DFT results

r2SCAN+rVV10 gives Ca-doped SrTiO3 perovskite (4 Ca replacing Sr per 8 f.u.) (single SQS, (110) film coherently strained to SrRuO3, space group P1) (remark: not checked against measurements; the perovskite cell's tilts and polarity may come from its cation order; functionals give different space groups; for one orientation of the dopants) a strain energy relative to the unstrained cell of 21.9 meV per formula unit.

r2SCAN+rVV10 gives perovskite SrTiO3 with 1 Hf for Ti in 4 formula units ((001) film clamped to the lattice of SrRuO3, space group P4) (remark: not checked against measurements; functionals give different space groups; for one orientation of the dopants) a strain energy relative to the unstrained cell of 1.3 meV per formula unit, a mean in-plane stress σ∥ (tension positive) of -1.1 GPa and a biaxial epitaxial strain η (negative = compressive, positive = tensile) of -0.91 %.

r2SCAN+rVV10 gives Sr2TiO4 (Ruddlesden-Popper) (epitaxial (001) film fully strained on SrRuO3, I4/mmm phase) (remark: not checked against measurements) a strain energy relative to the unstrained cell of 12.7 meV per formula unit, a mean in-plane stress σ∥ (tension positive) of 2.4 GPa and a biaxial epitaxial strain η (negative = compressive, positive = tensile) of 0.87 %.

GGA-PBEsol predicts that Ruddlesden-Popper Sr3Ti2O7 ((001) film at +0.5% biaxial strain, space group I4/mmm) (remark: not checked against measurements) has a strain energy relative to the unstrained cell of 7.4 meV per formula unit and a mean in-plane stress σ∥ (tension positive) of 1.5 GPa.

DFT-LDA gives SrTiO3 (perovskite) (epitaxial (111) film fully strained on LaNiO3, C2/m phase) (remark: not checked against measurements) a strain energy relative to the unstrained cell of 83.0 meV per formula unit, a mean in-plane stress σ∥ (tension positive) of -9.8 GPa and a biaxial epitaxial strain η (negative = compressive, positive = tensile) of -2.46 %.

DFT-LDA gives TiO2 crystallized in the anatase phase (biaxially strained (112) film, ε = +3%, space group C2/c) (remark: not checked against measurements) a strain energy relative to the unstrained cell of 42.7 meV per formula unit and a mean in-plane stress σ∥ (tension positive) of 6.8 GPa.

r2SCAN+rVV10 predicts that rutile TiO2 ((101) film strained 25% of the way to the lattice of RhO2, space group P21/c) (remark: not checked against measurements) has a strain energy relative to the unstrained cell of 0.9 meV per formula unit, a mean in-plane stress σ∥ (tension positive) of -1.3 GPa, an in-plane strain εa imposed through the basal lattice constant (tensile > 0) of -0.61 % and an in-plane strain ε∥ applied via c (> 0 for tension) of 1.14 %.

GGA-PBEsol predicts that Be-alloyed rock-salt MgO containing 1 Be in place of Mg per 16 formula units ((001) thin film, -1% in-plane biaxial strain, Cm symmetry) (remark: not checked against measurements) has a strain energy relative to the unstrained cell of 3.5 meV per formula unit and a mean in-plane stress σ∥ (tension positive) of -3.1 GPa.

GGA-PBEsol predicts that Ba-doped SrTiO3 perovskite (1 Ba replacing Sr per 4 f.u.) (Pm phase under (001) epitaxial strain of +3%) (remark: not checked against measurements; for one orientation of the dopants) has a strain energy relative to the unstrained cell of 61.0 meV per formula unit and a mean in-plane stress σ∥ (tension positive) of 5.0 GPa.

DFT-LDA gives Zr-doped SrTiO3 perovskite (1 Zr replacing Ti per 4 f.u.) ((111) film, +2% epitaxial strain, P1 structure) (remark: not checked against measurements; for one orientation of the dopants) a strain energy relative to the unstrained cell of 44.8 meV per formula unit and a mean in-plane stress σ∥ (tension positive) of 5.9 GPa.

r2SCAN+rVV10 predicts that NaTaO3 (perovskite) (biaxially strained (001) film, ε = -2%, Pnma structure) (remark: not checked against measurements) has a strain energy relative to the unstrained cell of 50.9 meV per formula unit and a mean in-plane stress σ∥ (tension positive) of -7.1 GPa.

GGA-PBEsol gives perovskite SrTiO3 ((001) film at +0.5% biaxial strain, space group Ima2) (remark: not checked against measurements; its symmetry isn't settled) a strain energy relative to the unstrained cell of 1.4 meV per formula unit and a mean in-plane stress σ∥ (tension positive) of 0.9 GPa.

DFT-LDA predicts that perovskite GdScO3 ((001) film at 0% biaxial strain, space group P21/m) (remark: not checked against measurements; functionals give different space groups) has a strain energy relative to the unstrained cell of 0.1 meV per formula unit and a mean in-plane stress σ∥ (tension positive) of 0.0 GPa.

r2SCAN+rVV10 predicts that oxygen-deficient Al-doped rutile TiO2 (2 Ti-site Al and 1 O vacancy in 8 f.u.) (lowest-energy configuration found, (110) film under +1% biaxial strain, space group Cm) (remark: not checked against measurements) has a strain energy relative to the unstrained cell of 9.9 meV per formula unit and a mean in-plane stress σ∥ (tension positive) of 5.1 GPa.

r2SCAN+rVV10 gives (Al, F) co-doped rutile TiO2 with 1 Al replacing Ti and 1 F replacing O in 8 formula units (coherent (110) epitaxy on RuO2, most stable of the configurations tested, Cm) (remark: not checked against measurements) a strain energy relative to the unstrained cell of 94.1 meV per formula unit, a mean in-plane stress σ∥ (tension positive) of 6.2 GPa, an in-plane strain εa imposed through the basal lattice constant (tensile > 0) of -2.29 % and an in-plane strain ε∥ applied via c (> 0 for tension) of 5.54 %.

r2SCAN+rVV10 gives SrTiO3 (perovskite) ((110)-oriented film, in-plane lattice parameters fixed to those of BaSnO3, space group Cc (No. 9)) (remark: not checked against measurements) a strain energy relative to the unstrained cell of 318.9 meV per formula unit, a mean in-plane stress σ∥ (tension positive) of 12.7 GPa and a biaxial epitaxial strain η (negative = compressive, positive = tensile) of 5.74 %.

DFT-LDA predicts that Hf-doped SrTiO3 perovskite (1 Hf replacing Ti per 4 f.u.) ((001) film, -1% epitaxial strain, P1 structure) (remark: not checked against measurements; functionals give different space groups; for one orientation of the dopants) has a strain energy relative to the unstrained cell of 1.5 meV per formula unit and a mean in-plane stress σ∥ (tension positive) of -1.2 GPa.

DFT-LDA predicts that Ba-doped SrTiO3 perovskite (4 Ba replacing Sr per 8 f.u.) (one quasi-random cell, (001) film at 0% biaxial strain, space group Cc) (remark: not checked against measurements; for one orientation of the dopants) has a strain energy relative to the unstrained cell of 0.0 meV per formula unit and a mean in-plane stress σ∥ (tension positive) of 0.1 GPa.

r2SCAN+rVV10 gives SrSnO3 (perovskite) (biaxially strained (001) film, ε = -1%, space group P21/m) (remark: not checked against measurements) a strain energy relative to the unstrained cell of 11.8 meV per formula unit and a mean in-plane stress σ∥ (tension positive) of -2.9 GPa.

DFT-LDA predicts that BaSnO3 (perovskite) ((001) film at +3% biaxial strain, space group Fmmm) (remark: not checked against measurements; its symmetry isn't settled) has a strain energy relative to the unstrained cell of 112.5 meV per formula unit and a mean in-plane stress σ∥ (tension positive) of 8.3 GPa.

r2SCAN+rVV10 gives rutile TiO2 with 1 Hf for Ti in 8 formula units ((101) film clamped to the lattice of SnO2, space group P1) (remark: not checked against measurements; for one orientation of the dopants) a strain energy relative to the unstrained cell of 77.0 meV per formula unit, a mean in-plane stress σ∥ (tension positive) of 9.5 GPa, an in-plane strain εa imposed through the basal lattice constant (tensile > 0) of 2.74 % and an in-plane strain ε∥ applied via c (> 0 for tension) of 7.18 %.

GGA-PBEsol gives perovskite SrZrO3 ((001) film at +2% biaxial strain, space group Pnma) (remark: not checked against measurements) a strain energy relative to the unstrained cell of 50.2 meV per formula unit and a mean in-plane stress σ∥ (tension positive) of 5.9 GPa.

GGA-PBEsol predicts that perovskite SrTiO3 with 4 Ba for Sr in 8 formula units (one quasi-random cell, (001) film clamped to the lattice of SrMoO3, space group Cc) (remark: not checked against measurements; for one orientation of the dopants) has a strain energy relative to the unstrained cell of 0.6 meV per formula unit, a mean in-plane stress σ∥ (tension positive) of 0.4 GPa and a biaxial epitaxial strain η (negative = compressive, positive = tensile) of 0.26 %.

DFT-LDA predicts that perovskite-phase SrTiO3 with La occupying 1 of the Sr sites and Al occupying 1 of the Ti sites in 4 formula units (lowest-energy arrangement considered, -2% biaxial epitaxial strain, (001) film, SG P2) (remark: not checked against measurements; for one orientation of the dopants) has a strain energy relative to the unstrained cell of 32.1 meV per formula unit and a mean in-plane stress σ∥ (tension positive) of -6.0 GPa.